Calculations on La5Sn3I (space group P63/mcm) with r2SCAN yield a colour CIELAB (L*) of 73, a colour CIELAB (a*) of -4, a colour CIELAB (b*) of 3 and a colour CIELAB (C*) of 5. Calculations on Ba₃Pt₈Sn (space group R3m, #160) with r2SCAN yield an interband ε2 (0.5 eV) of 51, an interband ε2 (0.75 eV) of 33, an interband ε2 (1 eV) of 22, an interband ε2 (1.25 eV) of 22, an interband ε2 (1.5 eV) of 21 and an interband ε2 (2 eV) of 21. Calculations on Rb₂Mg₃GeAs₄ (space group C222, #21) with r²SCAN+rVV10 yield an electron density of states mass of 0.92 m_e, an effective density of conduction states at 300 K of 2.2e+19 per cm³, a distance to the next conduction band of 1.16 eV, a hole mass of 0.78 m_e, a hole density of states mass of 1.5 m_e and an effective density of valence states at 300 K of 4.6e+19 per cm³. With r2SCAN, we obtain for La₄In₃Ge (space group Pmm2, #25) an elastic constant (C11) of 89.0 GPa, an elastic constant (C12) of 39.3 GPa, an elastic constant (C13) of 29.5 GPa, an elastic constant (C22) of 79.8 GPa, an elastic constant (C23) of 34.4 GPa and an elastic constant (C33) of 97.9 GPa. Calculations on MnIrO₄ (space group Cmmm, #65) with r²SCAN+U yield a site moments (Mn) of 3.08 μB and a site moments (Ir) of -0.56 μB. With r2SCAN, we obtain for Sr₅Ge₇ (space group P6̄2m, #189) a density of 4.78 g/cm³. Calculations on Mn₂ZrWO₈ (space group Cmmm, #65) with r2SCAN yield a mean spins with what they induce (Mn) of 3.94 μB. With r2SCAN, we obtain for the 99Ru Mössbauer spectrum of Ru3GaGe2 (space group P4/mmm) a mean isomer shift against Ru metal of -0.63 mm/s.